Relaxed structures from a DFT study of an O vacancy near the interface of GeO2 on Ge(111)

They can include metastable forms and reference structures, such as a clean host or a free molecule. Learned potentials proposed many of the starting structures, and made any amorphous part.

A periodic cell (Ge119H4O63, charge +2), relaxed in r2SCAN:
186
Lattice="12.0419 0 0 -2.007 10.4286 0 0.332 0.7601 27.855" pbc="T T T"
Ge 4.219 0.234 0.751
Ge 6.2 3.697 0.787
Ge 4.121 7.239 0.83
Ge 11.93 0.323 0.95
Ge 2.104 3.637 0.925
Ge -0.008 7.173 0.935
Ge 8.158 0.258 1.144
Ge 10.107 3.776 1.097
Ge 8.187 7.296 1.163
Ge 0.048 9.574 1.456
Ge 4.176 2.539 1.619
Ge 2.111 6.039 1.567
Ge 6.119 6.044 1.591
Ge 0.08 2.595 1.81
Ge 8.12 2.594 1.84
Ge 4.111 9.484 1.766
Ge 10.123 6.047 1.954
Ge 8.109 9.542 2.027
Ge 0.092 9.546 4.027
Ge 4.145 2.548 4.104
Ge 2.102 6.039 4.064
Ge 6.121 6.032 4.092
Ge 0.105 2.575 4.24
Ge 4.115 9.516 4.21
Ge 8.112 2.601 4.274
Ge 10.133 6.04 4.36
Ge 8.129 9.531 4.412
Ge 4.114 4.875 4.93
Ge 2.135 1.397 4.979
Ge 6.121 1.403 5.04
Ge 0.152 4.886 5.045
Ge 2.08 8.351 4.953
Ge 10.136 1.448 5.097
Ge 8.084 4.91 5.096
Ge 6.101 8.309 5.058
Ge 10.187 8.378 5.086
Ge 4.107 4.872 7.399
Ge 2.092 8.346 7.443
Ge 2.122 1.397 7.457
Ge 6.124 1.414 7.486
Ge 10.132 1.444 7.525
Ge 0.139 4.874 7.487
Ge 8.086 4.907 7.544
Ge 6.101 8.323 7.509
Ge 10.153 8.366 7.545
Ge 4.133 0.239 8.285
Ge 8.14 0.228 8.293
Ge 0.103 0.264 8.32
Ge 2.154 3.71 8.318
Ge 6.078 3.727 8.336
Ge 10.142 3.769 8.304
Ge 0.121 7.17 8.329
Ge 4.092 7.156 8.307
Ge 8.121 7.211 8.395
Ge 10.128 3.782 10.739
Ge 2.143 10.671 10.732
Ge 6.142 10.658 10.737
Ge 2.167 3.724 10.793
Ge 6.051 3.724 10.797
Ge 4.098 7.135 10.775
Ge 0.108 7.154 10.771
Ge 10.123 10.707 10.768
Ge 8.095 7.199 10.879
Ge 0.127 9.5 11.445
Ge 0.116 2.622 11.53
Ge 8.118 2.574 11.467
Ge 4.152 9.461 11.535
Ge 2.11 6.024 11.715
Ge 10.143 6.055 11.686
Ge 8.141 9.533 11.686
Ge 4.124 2.495 11.754
Ge 6.076 6.001 11.751
Ge 0.118 9.471 13.83
Ge 8.12 2.61 13.862
Ge 0.115 2.671 13.951
Ge 4.194 9.426 13.96
Ge 10.119 6.015 14.157
Ge 2.036 6.058 14.215
Ge 8.153 9.545 14.173
Ge 4.111 2.423 14.289
Ge 6.031 5.921 14.265
Ge 10.14 1.534 14.695
Ge 1.955 1.267 14.758
Ge 6.311 1.268 14.792
Ge 10.242 8.372 14.821
Ge 2.129 8.477 14.812
Ge 8.128 4.81 14.873
Ge 6.183 8.282 14.943
Ge 3.93 4.73 15.129
Ge 0.064 4.867 15.068
O 7.018 0.751 16.35
O 1.232 1.055 16.38
O 10.012 2.186 16.351
H 8.271 4.616 16.377
O 10.675 8.564 16.549
O 2.108 9.085 16.508
O 6.376 8.289 16.722
O 3.517 4.298 16.8
O 3.91 7.148 17.328
Ge -1.273 10.107 17.363
O 1.119 6.796 17.496
Ge 0.359 5.202 17.569
O 6.202 5.572 17.628
Ge 5.574 7.198 17.839
Ge 2.397 7.915 17.795
Ge 10.268 1.507 17.929
O 9.113 10.41 17.864
Ge 7.085 1.274 18.009
O 6.311 2.838 17.992
Ge 2.526 4.081 18.259
O 10.877 5.655 18.323
O 2.767 2.375 18.582
O 8.702 1.299 18.666
O 11.329 2.65 18.748
O -0.104 10.03 18.653
Ge 6.737 4.341 18.76
O 8.472 4.377 18.943
O 4.2 10.489 18.873
O 8.607 7.182 19.288
Ge 9.532 5.691 19.425
O 2.426 8.46 19.44
O 3.326 5.016 19.541
O 5.8 7.685 19.489
Ge 2.391 1.008 19.598
Ge 3.12 9.926 20.106
O 6.012 4.383 20.343
Ge 7.357 7.89 20.295
O 7.605 9.608 20.338
Ge 11.789 2.472 20.448
O 3.842 0.619 20.473
O 1.056 1.345 20.664
O 0.334 4.036 20.937
Ge 4.371 4.667 20.894
O 9.997 5.527 21.087
O 10.345 1.896 21.226
O 4.02 9.628 21.549
O 0.501 6.732 21.651
Ge 7.84 10.702 21.671
O 3.803 3.295 21.819
O 7.248 7.061 21.836
Ge -0.501 5.288 21.878
O 4.492 6.053 21.939
O 0.312 9.542 22.537
O 9.208 10.017 22.525
O 6.366 10.812 22.581
Ge 5.874 6.639 22.838
Ge 0.862 7.909 22.883
Ge 3.917 9.041 23.188
H 11.326 4.88 23.311
O 2.544 7.96 23.308
O 2.026 1.835 23.417
H 8.545 0.706 23.478
Ge 3.332 2.996 23.466
O 5.296 8.072 23.646
Ge 0.048 10.594 23.923
O 6.35 5.408 24.027
O 2.734 4.482 24.182
Ge 9.15 9.799 24.237
O -0.091 7.457 24.288
O 3.99 10.338 24.368
O 4.625 2.412 24.508
O 8.682 8.15 24.488
O -1.34 10.203 24.881
O 7.989 10.923 24.906
O 1.291 10.337 25.132
Ge 4.785 0.812 25.237
O 9.96 3.13 25.727
Ge 2.918 5.08 25.806
Ge 6.165 5.476 25.77
O 9.23 5.805 25.834
Ge 0.43 6.794 25.797
O -0.126 5.137 25.896
O 2.159 6.646 25.966
Ge 8.473 7.358 26.007
Ge 10.138 1.498 26.322
O 4.52 5.501 26.314
O 6.782 7.026 26.315
Ge 10.346 4.64 26.532
O 5.172 0.995 26.923
O 6.858 4.273 26.868
O 2.347 3.972 27.035
O 11.688 1.344 27.131
O -0.154 7.819 27.07
O 8.736 0.998 27.239
H 4.447 8.153 27.17
O 8.939 8.417 27.306

A periodic cell (Ge119H4O63, charge +1, net moment 1 μB), relaxed in r2SCAN:
186
Lattice="12.0419 0 0 -2.007 10.4286 0 0.332 0.7601 27.855" pbc="T T T"
Ge 4.232 0.22 0.794
Ge 6.212 3.703 0.831
Ge 2.118 3.633 0.941
Ge -0.003 7.164 0.949
Ge 4.124 7.234 0.856
Ge 11.94 0.307 0.965
Ge 10.124 3.764 1.124
Ge 8.159 0.244 1.159
Ge 8.2 7.297 1.206
Ge 0.047 9.564 1.462
Ge 4.177 2.535 1.633
Ge 2.105 6.033 1.576
Ge 6.118 6.053 1.607
Ge 0.089 2.579 1.822
Ge 8.121 2.579 1.849
Ge 4.11 9.476 1.793
Ge 10.124 6.042 1.968
Ge 8.104 9.548 2.045
Ge 0.093 9.519 4.037
Ge 4.145 2.527 4.125
Ge 2.098 6.014 4.076
Ge 6.119 6.013 4.105
Ge 4.116 9.493 4.234
Ge 0.107 2.546 4.263
Ge 8.116 2.57 4.289
Ge 10.138 6.011 4.373
Ge 8.129 9.508 4.432
Ge 4.101 4.859 4.928
Ge 2.127 1.368 4.984
Ge 6.109 1.38 5.048
Ge 2.07 8.327 4.951
Ge 10.123 1.421 5.116
Ge 0.139 4.862 5.051
Ge 8.072 4.887 5.08
Ge 6.089 8.291 5.059
Ge 10.176 8.353 5.081
Ge 4.098 4.846 7.4
Ge 2.085 8.31 7.443
Ge 2.121 1.349 7.465
Ge 6.114 1.376 7.499
Ge 0.131 4.838 7.492
Ge 8.075 4.873 7.526
Ge 6.092 8.293 7.509
Ge 10.15 8.323 7.538
Ge 10.117 1.396 7.552
Ge 2.134 3.67 8.287
Ge 6.056 3.696 8.308
Ge 10.112 3.739 8.274
Ge 0.104 7.138 8.322
Ge 4.074 7.133 8.3
Ge 2.112 10.62 8.292
Ge 6.094 10.612 8.314
Ge 10.123 10.646 8.31
Ge 8.101 7.179 8.363
Ge 10.1 3.739 10.703
Ge 2.147 3.654 10.753
Ge 6.044 3.679 10.766
Ge 0.097 7.11 10.77
Ge 4.09 7.111 10.778
Ge 8.08 7.168 10.845
Ge 2.137 10.603 10.751
Ge 6.094 10.596 10.773
Ge 10.118 10.633 10.758
Ge 8.084 2.529 11.421
Ge 0.067 2.567 11.433
Ge 0.109 9.449 11.469
Ge 2.092 5.951 11.635
Ge 10.103 6.021 11.63
Ge 4.095 9.403 11.638
Ge 4.094 2.45 11.684
Ge 6.06 5.965 11.685
Ge 8.106 9.496 11.661
Ge 8.083 2.545 13.815
Ge 0.057 2.587 13.842
Ge 0.118 9.399 13.876
Ge 2.059 5.921 14.129
Ge 10.062 6.003 14.108
Ge 4.115 9.352 14.131
Ge 4.076 2.38 14.204
Ge 6.058 5.909 14.19
Ge 8.12 9.507 14.155
Ge 1.901 1.254 14.667
Ge 10.081 1.496 14.659
Ge 6.229 1.266 14.757
Ge 8.091 4.75 14.819
Ge 10.182 8.361 14.814
Ge 0.005 4.812 14.862
Ge 2.027 8.246 14.88
Ge 6.163 8.24 14.948
Ge 4.006 4.684 14.985
O 1.141 1.119 16.301
O 10.03 2.184 16.334
H 8.214 4.575 16.329
O 6.983 1.013 16.369
O 10.591 8.602 16.562
O 3.843 4.182 16.725
O 6.483 8.205 16.73
O 1.649 8.263 16.666
Ge -1.305 10.173 17.299
O 4.058 7.088 17.369
Ge -0.026 4.72 17.569
O 6.348 5.522 17.8
Ge 10.211 1.517 17.917
Ge 5.727 7.157 17.9
Ge 2.459 7.444 17.967
O 9.139 10.477 17.971
Ge 7.02 1.271 18.07
O 1.798 5.708 18.082
Ge 3.048 4.343 18.243
O 10.918 5.912 18.284
O 6.255 2.802 18.438
O -0.038 10.217 18.506
O 2.381 2.779 18.645
O 8.66 1.298 18.676
O 4.167 10.332 18.743
O 11.188 2.743 18.772
Ge 6.911 4.332 18.959
O 8.655 4.409 18.952
O 8.599 7.27 19.293
Ge 9.585 5.831 19.422
Ge 2.374 1.198 19.464
O 5.846 7.732 19.536
O 2.366 8.322 19.472
O 3.952 5.022 19.551
Ge 3.041 9.878 19.992
O 3.895 0.766 20.189
Ge 7.391 7.993 20.341
O 7.605 9.714 20.35
Ge 11.791 2.531 20.438
O 1.044 1.376 20.584
O 6.413 4.499 20.632
O 0.341 4.106 20.878
Ge 4.73 4.688 21.079
O 10.079 5.706 21.076
O 10.387 1.971 21.292
O 3.887 9.71 21.495
O 0.62 6.754 21.675
Ge 7.849 10.778 21.707
O 4.017 3.327 21.895
Ge -0.442 5.354 21.871
O 7.353 7.212 21.905
O 4.633 6.124 22.038
O 0.416 9.57 22.516
O 9.192 10.028 22.537
O 6.348 10.92 22.568
Ge 5.995 6.784 22.926
Ge 0.943 7.936 22.914
Ge 3.931 9.138 23.15
O 2.137 1.861 23.324
H 11.362 4.907 23.29
O 2.623 7.99 23.349
H 8.509 0.738 23.493
Ge 3.411 3.04 23.513
O 5.37 8.256 23.612
Ge 0.11 10.635 23.889
O 6.464 5.53 24.078
O 2.749 4.514 24.18
O -0.053 7.5 24.287
Ge 9.18 9.831 24.256
O 3.994 10.464 24.291
O 8.758 8.174 24.531
O 4.64 2.488 24.636
O -1.297 10.285 24.829
O 8.005 10.942 24.911
O 1.322 10.381 25.124
Ge 4.816 0.852 25.282
O 9.961 3.137 25.743
Ge 2.937 5.114 25.815
Ge 6.209 5.535 25.822
Ge 0.422 6.8 25.805
O -0.144 5.146 25.852
O 9.227 5.817 25.877
O 2.152 6.666 25.958
Ge 8.517 7.392 26.059
Ge 10.135 1.505 26.349
O 4.538 5.59 26.264
O 6.814 7.093 26.352
Ge 10.354 4.643 26.561
O 6.855 4.3 26.893
O 5.22 0.932 26.959
O 2.382 3.993 27.03
O 11.688 1.33 27.138
O -0.172 7.811 27.076
O 8.726 0.994 27.241
H 4.437 8.161 27.196
O 8.973 8.453 27.349

A periodic cell (Ge119H4O63, charge +1, net moment 1 μB), relaxed in r2SCAN:
186
Lattice="12.0419 0 0 -2.007 10.4286 0 0.332 0.7601 27.855" pbc="T T T"
Ge 6.184 3.687 0.818
Ge 4.193 0.181 0.862
Ge 2.085 3.626 0.936
Ge 4.104 7.227 0.861
Ge 11.898 0.297 0.969
Ge -0.019 7.153 0.975
Ge 10.093 3.755 1.111
Ge 8.124 0.236 1.167
Ge 8.173 7.277 1.183
Ge 0.004 9.55 1.492
Ge 4.147 2.522 1.621
Ge 2.089 6.022 1.585
Ge 6.095 6.035 1.603
Ge 0.059 2.572 1.814
Ge 8.093 2.572 1.847
Ge 4.091 9.456 1.827
Ge 10.097 6.028 1.962
Ge 8.069 9.524 2.036
Ge 4.128 2.52 4.114
Ge 2.085 6.006 4.08
Ge 6.107 6 4.102
Ge 0.071 9.513 4.053
Ge 0.091 2.542 4.254
Ge 8.1 2.562 4.283
Ge 4.107 9.478 4.256
Ge 10.12 6.001 4.367
Ge 8.113 9.493 4.424
Ge 4.088 4.849 4.924
Ge 2.112 1.368 4.981
Ge 6.093 1.373 5.041
Ge 0.123 4.855 5.047
Ge 2.054 8.318 4.953
Ge 10.111 1.411 5.095
Ge 8.06 4.874 5.079
Ge 6.079 8.275 5.063
Ge 10.16 8.341 5.082
Ge 4.091 4.84 7.394
Ge 2.078 8.302 7.439
Ge 2.116 1.355 7.461
Ge 6.107 1.371 7.489
Ge 10.117 1.391 7.526
Ge 0.124 4.834 7.488
Ge 8.075 4.86 7.524
Ge 6.088 8.28 7.508
Ge 10.15 8.314 7.535
Ge 2.126 3.675 8.293
Ge 6.05 3.69 8.297
Ge 10.113 3.723 8.275
Ge 0.105 7.131 8.325
Ge 4.066 7.124 8.296
Ge 8.101 7.169 8.348
Ge 2.104 10.615 8.276
Ge 6.099 10.61 8.282
Ge 10.12 10.643 8.289
Ge 10.113 3.723 10.707
Ge 2.134 10.598 10.73
Ge 6.115 10.6 10.732
Ge 10.124 10.635 10.734
Ge 2.14 3.676 10.764
Ge 6.041 3.677 10.751
Ge 0.111 7.105 10.773
Ge 4.082 7.102 10.772
Ge 8.094 7.155 10.817
Ge 8.078 2.526 11.403
Ge 0.084 2.555 11.457
Ge 0.102 9.45 11.454
Ge 10.111 6.014 11.607
Ge 4.122 9.414 11.57
Ge 8.12 9.483 11.62
Ge 4.085 2.445 11.652
Ge 2.097 5.964 11.7
Ge 6.071 5.968 11.654
Ge 8.105 2.546 13.799
Ge 0.104 2.567 13.876
Ge 0.13 9.396 13.859
Ge 4.179 9.375 14.037
Ge 6.095 5.897 14.149
Ge 10.137 5.968 14.062
Ge 8.152 9.484 14.107
Ge 4.072 2.354 14.162
Ge 2.068 5.947 14.219
Ge 10.105 1.467 14.591
Ge 1.918 1.215 14.725
Ge 6.231 1.274 14.709
Ge 8.139 4.763 14.782
Ge 10.198 8.325 14.785
Ge 2.102 8.351 14.827
Ge 4.062 4.66 14.936
Ge 6.193 8.237 14.893
Ge 0.024 4.788 14.983
O 9.899 2.13 16.252
H 8.22 4.596 16.3
O 1.235 1.041 16.397
O 6.706 0.972 16.436
O 10.536 8.555 16.584
O 1.883 8.759 16.586
O 3.914 4.288 16.717
O 6.512 8.258 16.687
Ge -0.199 6.199 17.263
O 4.044 7.168 17.255
Ge -1.352 10.126 17.356
O 6.263 5.614 17.841
Ge 2.483 7.693 17.848
Ge 10.265 1.659 17.865
O 1.458 6.298 17.923
Ge 5.668 7.277 17.85
O 9.089 10.544 17.968
Ge 7.042 1.363 18.058
O 3.513 1.842 18.136
Ge 4.252 3.402 18.125
O 6.146 3.005 18.315
O 8.658 1.623 18.628
O 11.333 2.869 18.56
O -0.185 9.972 18.666
O 11.011 6.148 18.822
O 8.691 4.523 18.904
Ge 6.975 4.525 18.985
O 4.329 10.594 19.048
Ge 2.627 0.92 19.384
O 2.601 8.383 19.439
O 3.932 4.39 19.525
O 8.428 7.256 19.454
O 5.721 7.843 19.495
Ge 9.528 5.912 19.652
O 1.484 1.89 20.241
Ge -0.062 2.692 20.189
Ge 3.231 9.836 20.159
O 7.496 9.787 20.339
Ge 7.209 8.082 20.407
O 1.866 10.876 20.506
O 6.468 4.483 20.647
O 0.323 4.23 20.868
O 10.666 1.926 21.034
Ge 4.749 4.516 21.081
O 9.866 5.565 21.313
O 4.133 9.552 21.605
Ge 7.921 10.892 21.622
O 0.337 6.856 21.668
Ge -0.535 5.339 21.929
O 4.537 6.039 21.881
O 7.12 7.328 21.976
O 4.261 3.181 22.068
O 8.474 0.852 22.485
O 9.155 10.045 22.522
O 0.187 9.629 22.571
Ge 5.796 6.698 22.934
Ge 0.719 7.995 22.913
O 2.423 8.011 23.247
Ge 3.814 9.052 23.253
H 8.665 1.026 23.419
O 2.123 1.911 23.389
H 11.441 4.857 23.355
Ge 3.455 3.018 23.611
O 5.115 8.032 23.812
O 6.28 5.414 24.046
Ge 0.012 10.69 23.959
O 2.834 4.547 24.181
Ge 9.105 9.854 24.245
O -0.181 7.528 24.34
O 3.894 10.414 24.336
O 8.744 8.183 24.501
O 4.585 2.45 24.823
O -1.419 10.396 24.876
O 7.906 10.932 24.914
O 1.231 10.348 25.167
Ge 4.742 0.783 25.372
O 9.941 3.13 25.723
Ge 2.917 5.141 25.828
Ge 6.149 5.504 25.811
O 9.216 5.806 25.829
Ge 0.387 6.811 25.815
O -0.154 5.149 25.873
O 2.125 6.694 25.899
Ge 8.493 7.374 26.014
Ge 10.079 1.501 26.348
O 6.788 7.067 26.267
O 4.506 5.586 26.356
Ge 10.329 4.636 26.546
O 6.835 4.287 26.879
O 5.18 0.773 27.036
O 2.318 4.018 27.019
O -0.178 7.817 27.102
O 8.667 1.011 27.246
O 11.625 1.334 27.151
H 4.422 8.171 27.204
O 8.933 8.423 27.321

A periodic cell (Ge119H4O63, charge -2), relaxed in r2SCAN:
186
Lattice="12.0419 0 0 -2.007 10.4286 0 0.332 0.7601 27.855" pbc="T T T"
Ge 4.186 0.208 0.759
Ge 6.176 3.665 0.794
Ge 4.104 7.205 0.844
Ge 2.083 3.605 0.931
Ge 11.91 0.285 0.964
Ge -0.014 7.145 0.965
Ge 10.084 3.735 1.12
Ge 8.132 0.226 1.174
Ge 8.17 7.258 1.169
Ge 0.023 9.547 1.474
Ge 4.147 2.511 1.629
Ge 2.089 6.005 1.583
Ge 6.096 6.013 1.598
Ge 0.059 2.559 1.822
Ge 4.073 9.458 1.766
Ge 8.081 2.562 1.856
Ge 10.102 6.018 1.959
Ge 8.081 9.509 2.032
Ge 0.09 9.513 4.046
Ge 4.143 2.517 4.12
Ge 2.098 5.999 4.083
Ge 6.119 5.999 4.1
Ge 4.106 9.482 4.216
Ge 0.104 2.54 4.258
Ge 8.106 2.565 4.29
Ge 10.132 5.999 4.367
Ge 8.129 9.491 4.421
Ge 4.106 4.846 4.935
Ge 2.126 1.367 4.99
Ge 2.07 8.316 4.959
Ge 6.106 1.368 5.05
Ge 10.123 1.414 5.101
Ge 0.136 4.851 5.064
Ge 8.072 4.878 5.095
Ge 6.085 8.283 5.056
Ge 10.179 8.341 5.088
Ge 4.124 4.837 7.405
Ge 2.139 1.361 7.471
Ge 6.139 1.374 7.502
Ge 10.145 1.407 7.532
Ge 0.148 4.832 7.511
Ge 8.1 4.87 7.542
Ge 2.107 8.304 7.452
Ge 6.115 8.288 7.513
Ge 10.174 8.318 7.545
Ge 2.163 3.679 8.322
Ge 6.085 3.692 8.331
Ge 10.13 3.734 8.318
Ge 0.13 7.134 8.34
Ge 4.101 7.12 8.31
Ge -1.901 10.649 8.303
Ge 2.131 10.625 8.285
Ge 6.14 10.62 8.302
Ge 8.128 7.177 8.384
Ge 2.17 10.626 10.735
Ge 10.157 10.656 10.745
Ge 2.189 3.685 10.795
Ge 6.085 3.685 10.793
Ge 10.144 3.745 10.761
Ge 0.149 7.098 10.786
Ge 4.122 7.088 10.785
Ge 6.18 10.619 10.755
Ge 8.144 7.148 10.87
Ge 0.136 9.455 11.423
Ge 8.115 2.532 11.488
Ge 0.123 2.573 11.48
Ge 4.171 9.422 11.509
Ge 4.141 2.459 11.721
Ge 2.135 5.975 11.747
Ge 6.111 5.971 11.723
Ge 10.168 6.031 11.71
Ge 8.177 9.481 11.67
Ge 0.178 9.444 13.815
Ge 8.158 2.536 13.906
Ge 0.181 2.757 13.882
Ge 4.241 9.373 13.94
Ge 6.119 5.872 14.234
Ge 10.328 5.902 14.191
Ge 8.25 9.497 14.174
Ge 4.165 2.412 14.253
Ge 2.014 5.915 14.261
Ge 1.975 1.295 14.61
Ge 10.241 1.51 14.575
Ge 2.161 8.365 14.713
Ge 6.285 1.201 14.804
Ge 8.228 4.8 14.815
Ge 10.32 8.303 14.824
Ge 6.235 8.252 14.864
Ge 4.03 4.715 15.1
Ge 0.125 4.736 15.435
O 1.287 1.142 16.277
O 10.053 2.139 16.252
H 8.324 4.616 16.327
O 6.736 0.571 16.448
O 2.038 8.988 16.414
O -1.243 8.617 16.583
O 6.374 8.333 16.666
O 3.913 4.305 16.8
O 3.914 7.14 17.195
Ge -1.153 10.228 17.301
O 6.346 5.7 17.625
O 6.499 2.952 17.69
Ge 2.435 7.909 17.737
Ge 10.32 1.534 17.841
Ge 5.556 7.245 17.763
O 1.118 6.782 17.875
O 9.252 10.481 17.895
Ge 7.094 1.337 17.967
Ge 2.504 4.025 18.024
O 8.745 1.244 18.526
O 0.068 10.216 18.547
O 10.739 5.838 18.568
O 11.243 2.739 18.717
Ge 6.675 4.357 18.686
O 3.299 2.455 18.758
Ge -0.329 7.356 18.823
O 8.378 4.369 19.094
O 6.271 0.62 19.307
O 2.681 8.617 19.303
O 3.214 5.097 19.441
O 8.436 7.228 19.434
O 5.644 7.793 19.422
Ge 2.564 1.145 19.582
Ge 9.341 5.724 19.587
O 5.876 4.299 20.233
Ge 3.182 10.031 20.171
Ge 7.139 7.963 20.328
Ge 11.793 2.526 20.36
O 7.428 9.674 20.367
O 1.116 1.468 20.531
Ge 4.22 4.635 20.739
O 1.746 10.876 20.682
O 0.222 4.061 21.028
O 10.391 1.91 21.218
O 9.787 5.514 21.272
O 4.058 9.517 21.588
O 0.299 6.728 21.69
Ge 7.773 10.772 21.661
O 3.704 3.269 21.756
O 4.384 5.949 21.913
O 7.037 7.145 21.876
Ge 11.37 5.247 21.96
O 9.097 9.999 22.526
O 0.081 9.523 22.567
O 6.329 10.958 22.615
Ge 5.703 6.567 22.846
Ge 0.684 7.914 22.9
Ge 3.8 8.984 23.216
O 2.37 7.978 23.282
O 1.926 1.856 23.42
Ge 3.261 2.995 23.399
H 11.243 4.868 23.413
H 8.554 0.805 23.517
O 5.087 7.933 23.754
Ge -0.074 10.62 23.926
O 6.269 5.352 24.022
O 2.69 4.469 24.17
Ge 9.054 9.784 24.234
O -0.205 7.438 24.339
O 4.547 2.381 24.445
O 3.883 10.287 24.39
O 8.644 8.12 24.485
O -1.46 10.25 24.897
O 7.89 10.881 24.942
O 1.184 10.338 25.113
Ge 4.686 0.804 25.222
O 9.939 3.102 25.719
Ge 2.871 5.049 25.799
Ge 6.113 5.439 25.766
O 9.21 5.774 25.828
Ge 0.384 6.771 25.821
O -0.158 5.11 25.931
O 2.117 6.623 25.932
Ge 8.438 7.32 26.004
Ge 10.089 1.474 26.345
O 4.471 5.472 26.317
O 6.745 6.99 26.291
Ge 10.309 4.604 26.558
O 5.08 1.009 26.899
O 6.819 4.243 26.858
O 2.305 3.945 27.029
O 11.639 1.33 27.145
O -0.165 7.811 27.091
H 4.415 8.119 27.182
O 8.677 1.008 27.255
O 8.899 8.383 27.296

A periodic cell (Ge119H4O63, charge -2), relaxed in r2SCAN:
186
Lattice="12.0419 0 0 -2.007 10.4286 0 0.332 0.7601 27.855" pbc="T T T"
Ge 4.173 0.148 0.839
Ge 6.188 3.663 0.759
Ge 4.106 7.191 0.848
Ge 2.106 3.58 0.893
Ge 11.92 0.232 0.98
Ge -0.009 7.1 0.972
Ge 10.098 3.691 1.103
Ge 8.129 0.206 1.174
Ge 8.182 7.221 1.189
Ge 0.013 9.493 1.514
Ge 4.161 2.488 1.606
Ge 2.097 5.97 1.582
Ge 6.094 5.994 1.597
Ge 0.078 2.521 1.791
Ge 8.079 2.543 1.838
Ge 4.083 9.427 1.801
Ge 10.107 5.968 1.963
Ge 8.071 9.477 2.034
Ge 4.136 2.488 4.104
Ge 2.089 5.96 4.083
Ge 6.106 5.967 4.099
Ge 0.072 9.466 4.061
Ge 0.099 2.497 4.234
Ge 4.103 9.447 4.234
Ge 8.093 2.535 4.273
Ge 10.122 5.954 4.367
Ge 8.108 9.457 4.418
Ge 4.095 4.811 4.939
Ge 2.12 1.328 4.974
Ge 6.093 1.338 5.041
Ge 2.06 8.278 4.956
Ge 10.107 1.379 5.083
Ge 0.122 4.803 5.054
Ge 8.055 4.84 5.09
Ge 6.073 8.246 5.063
Ge 10.152 8.3 5.08
Ge 4.097 4.808 7.413
Ge 2.079 8.27 7.44
Ge 2.118 1.319 7.451
Ge 6.106 1.342 7.489
Ge 10.108 1.361 7.516
Ge 0.11 4.781 7.496
Ge 8.066 4.826 7.535
Ge 6.083 8.256 7.51
Ge 10.133 8.279 7.528
Ge 2.128 3.633 8.292
Ge 6.052 3.65 8.336
Ge 10.09 3.679 8.31
Ge 0.093 7.094 8.29
Ge 4.069 7.1 8.31
Ge 2.107 10.588 8.286
Ge 6.094 10.588 8.305
Ge 10.113 10.614 8.276
Ge 8.087 7.135 8.367
Ge 0.091 7.064 10.718
Ge 2.132 10.589 10.743
Ge 10.119 10.622 10.714
Ge 2.132 3.641 10.751
Ge 6.036 3.637 10.801
Ge 10.083 3.675 10.752
Ge 4.074 7.081 10.785
Ge 8.079 7.105 10.84
Ge 6.111 10.583 10.764
Ge 0.092 9.408 11.384
Ge 0.08 2.532 11.474
Ge 8.053 2.481 11.545
Ge 2.072 5.939 11.646
Ge 10.113 5.979 11.615
Ge 4.115 9.399 11.603
Ge 8.128 9.448 11.605
Ge 4.066 2.432 11.71
Ge 6.042 5.928 11.705
Ge 0.131 9.36 13.768
Ge 0.115 2.678 13.884
Ge 8.068 2.485 13.986
Ge 1.921 5.861 14.113
Ge 10.224 5.863 14.06
Ge 4.171 9.351 14.076
Ge 8.202 9.455 14.078
Ge 4.032 2.362 14.233
Ge 6.008 5.821 14.21
Ge 1.872 1.17 14.631
Ge 10.172 1.449 14.573
Ge 2.074 8.244 14.714
Ge 10.237 8.228 14.713
Ge 8.146 4.792 14.76
Ge 6.227 8.197 14.816
Ge 6.122 1.22 14.881
Ge 3.85 4.679 15.044
Ge 0.026 4.748 15.296
O 1.198 0.842 16.257
O 10.231 2.043 16.259
H 8.335 4.734 16.265
O 1.717 8.593 16.443
O 10.605 8.388 16.476
O 6.609 8.208 16.586
O 6.131 0.884 16.652
O 3.289 4.47 16.707
O 4.065 7.334 17.131
Ge -1.256 9.925 17.285
O 6.143 5.544 17.589
Ge 5.699 7.237 17.715
Ge 10.183 1.258 17.796
O 7.439 3.13 17.834
Ge 2.606 8.024 17.84
O 9.192 10.285 17.931
O 8.573 0.634 18.048
Ge 7.028 1.454 18.034
Ge 3.951 3.326 18.036
O 2.357 2.42 18.45
Ge 0.59 5.542 18.477
O -0.112 9.939 18.609
Ge 7.109 4.592 18.706
O 8.698 5.269 18.79
O 1.705 6.939 18.795
O 3.23 9.344 18.785
O 10.765 2.527 18.861
O -0.85 6.564 18.961
O 5.933 7.678 19.384
Ge 2.202 1.034 19.457
O 3.683 4.555 19.474
O 6.273 1.268 19.602
Ge 9.671 6.371 19.716
O 8.844 7.92 19.742
Ge 3.162 10.441 20.115
O 6.443 4.433 20.316
Ge 11.555 2.439 20.411
Ge 7.263 8.222 20.385
O 3.6 0.675 20.475
O 0.819 1.293 20.538
O 6.989 9.943 20.501
Ge 4.748 4.558 20.806
O 0.059 4.046 20.854
O 9.853 5.75 21.354
O 10.262 2.022 21.532
O 3.829 9.723 21.557
O 4.59 6.024 21.772
O 0.497 6.593 21.781
Ge 7.507 10.909 21.849
O 7.191 7.279 21.873
O 4.498 3.261 21.993
Ge 11.404 5.235 21.97
O 0.182 9.466 22.475
O 8.782 9.877 22.483
Ge 5.83 6.692 22.786
O 8.119 0.719 22.859
Ge 0.788 7.872 22.907
O 2.318 1.882 23.12
Ge 3.81 9.084 23.165
O 2.469 7.973 23.313
Ge 3.607 3.024 23.445
H 11.292 4.713 23.38
O 5.184 8.1 23.597
Ge 0.055 10.697 23.72
H 8.378 0.773 23.789
O 6.309 5.455 23.982
O 2.878 4.476 24.128
Ge 9.111 9.809 24.169
O -0.136 7.477 24.35
O 3.889 10.302 24.422
O 9.024 8.12 24.538
O -1.462 10.637 24.547
O 4.634 2.419 24.745
O 1.164 10.366 25.042
O 7.897 10.746 25.015
Ge 4.691 0.755 25.31
O 10.032 3.038 25.705
Ge 6.19 5.527 25.731
Ge 2.978 5.069 25.765
O 9.233 5.722 25.842
Ge 0.428 6.749 25.811
O -0.119 5.088 25.906
O 2.159 6.607 25.908
Ge 8.579 7.327 26.004
O 6.855 7.083 26.197
O 4.549 5.586 26.295
Ge 10.13 1.413 26.356
Ge 10.359 4.556 26.539
O 6.857 4.304 26.824
O 5.07 0.746 26.995
O 2.404 3.949 26.98
O 11.68 1.199 27.14
O -0.134 7.77 27.093
H 4.422 8.124 27.189
O 8.687 1.032 27.259
O 8.989 8.351 27.341
